Calculated properties

Cd2K2RbS8Si2Tl (P222, No. 16) was studied in DFT-HSE06, where its direction-averaged hole mass m_h (harmonic mean) equals 1.725 m₀.